DFT results

| Compound | Space group | System | Functional | Remark | Result |
|---|---|---|---|---|---|
| Ag4Pt4ScY3 | Cm | under uniaxial strain of +2.4% in the [100] direction | PET-MAD-S 1.6 (machine-learned potential) | - | elastic strain energy 2.813 meV/atom; uniaxial stress (+ tensile, − compressive) 1.928 GPa |
| Al3As6Ga2In | P3m1 | - | HSE06 | doubtful: it includes the strain energy of another functional's geometry | E_form -0.51 eV per atom |
| Co3FeMnNi2Pd | C2/c | - | PET-OMat-S (machine-learned potential) | - | speed of sound (shear waves, polycrystal) 2.922 km/s; Debye temperature ΘD from the average sound velocity 427.1 K |
| CrSCl | Pmmn | - | r2SCAN+rVV10 | - | largest single-site spin moment (m_max) 3.039 μB |
| BCuSSe | Cc | - | PBEsol | - | longitudinal wave speed cL in a polycrystal 6.144 km/s; speed of sound (shear waves, polycrystal) 3.404 km/s; Debye temperature ΘD from the average sound velocity 456.5 K |
| N2WZn | P63mc | P = 10 GPa | LDA | - | theoretical band gap 0.00 eV |
| GeLaPt3 | P4mm | - | HSE06 | - | E_form -1.09 eV per atom |
| AgHfZn2 | Fm-3m | - | v2-sregTM | - | DOS within ~0.2 eV of EF 0.452 states/eV per atom; mean magnitude of the group velocity on the Fermi surface 5.362 10⁵ m/s |
| S4Se4Ti3W | R3m | - | r2SCAN | - | E_form -1.14 eV per atom |
| AuIn4La2Li | Amm2 | - | LDA | doubtful: it includes the strain energy of another functional's geometry | E_form -0.53 eV per atom |
| FeGa2Ti2 | P4/mbm | (001) plane strained biaxially by -3% | PET-OMat-S (machine-learned potential) | - | V/N 14.6 Å^3/atom |
| CsCl-type MnNi | - | (001) plane strained biaxially by +1% | PBEsol | - | magnetization M 2.15 Bohr magnetons per atom |
| ordered CaHf0.5Ti0.5O3 | P4/mcc | - | HSE06 | - | relative energy vs. I4/m ordering 11.75 meV/atom |
| carbon disulphide (CS2) | Pnma | P = 2 GPa | rVV10 | - | lowest ω_opt(Γ) (< 0 if imaginary) 35.72 cm^-1 |
| Ta6V6PdPt3 | R3 | - | MACE-MPA-0 (machine-learned potential) | - | C44 100.7 GPa; νH 0.323; longitudinal wave speed cL in a polycrystal 5.087 km/s; speed of sound (shear waves, polycrystal) 2.604 km/s; Debye temperature ΘD from the average sound velocity 346.1 K |
| C9F5N | P-1 | - | HSE06+D3 | - | density 1.766 g/cm^3; average nearest-neighbor distance 1.292 Å; lattice parameter a 4.638 Å; unit-cell edge length b 9.370 Å; cell parameter along the c axis 10.13 Å; average distance from the F site to its first coordination shell 1.319 Å |